crystal  space group  case  functional  remark  result
MnPt4  I4/m  (121) surface  r²SCAN  -  E_surf 1.60 J m⁻²
stannite-type Cu₂CdSiTe₄ (001) surface  -  another termination  r2SCAN+rVV10  may be polar  E_surf 1.00 J m⁻²
HoAu₂Zn₉  I4₁/amd, #141  -  r²SCAN  4f moments left out  magnetic moment per atom 0.00 μB per atom
RbCO2N5  Cc  -  derived from HSE06, and from the study of self-trapping (r2SCAN, with the carrier's self-interaction removed), with any spin-orbit correction  -  calculated bandgap with any SOC correction, minus the depth of the hole polaron level 2.27 eV
CrSiTe₃ (chromium silicon telluride)  R3̄, #148  scheme: MBD-FI, parts: layers  HSE06+MBD-FI (on r2SCAN+rVV10's structures)  -  exfoliation energy E_exf from HSE06 with the MBD-FI dispersion correction 15.8 meV Å⁻²
La(HCO₂)₃ (lanthanum formate)  R3m, #160  -  HSE06  -  calculated Eg^dir 6.14 eV
BaTa6O16  Amm2  -  DD-RSH-CAM with spin-orbit coupling  -  calculated energy gap 4.75 eV
Zr₃ZnN (001) surface  Cmcm, #63  -  LDA  -  E_surf 2.15 J m⁻²
Ir₇WN₁₆  P1, #1  -  r²SCAN  -  volume 9.3 Å^3/atom
AlGeTe₃  P3̄1m, #162  -  r²SCAN  -  shear modulus μ 13 GPa; Young modulus 31 GPa
Cs2PtSb2  Cmcm  -  r2SCAN+rVV10  -  bulk modulus B 19 GPa
NdSbSe  Pnma, #62  -  r²SCAN  -  bulk modulus B 70 GPa